{"compound": "Mn2Fe2In3Ga", "space_group": "Fmmm", "method": "GGA-PBEsol", "remark": "not the ground state", "average bond length from In to its 12 closest atoms [Å]": 2.785}